Computed values

NbNiSi [Pnma] / r²SCAN / volume: 13.4 Å³/atom
Mg2Zr [C2/m] / r²SCAN / bulk modulus: 56 GPa
Bi₂AsS₂ [P-1] / r2SCAN+D4 / volume: 27.8 Å³/atom
Fe₆GaAl₅ [Cmmm] / r²SCAN / volume: 12.8 Å³/atom
YZr₅N₄ [C2/m], neutral N vacancy / r²SCAN / change of the net moment by a vacancy: 0.00 μB
BeSnAsP (22-3) surface [Cc] / r2SCAN+rVV10 / surface energy: 1.11 J/m2
Y₂Bi₂As₂Se₃ [P-3m1] / r2SCAN+D4 / shear modulus: 25 GPa / Young's modulus: 61 GPa
RhSn8Ge15O48 [P1] / r²SCAN / shear modulus: 48 GPa / Young's modulus: 118 GPa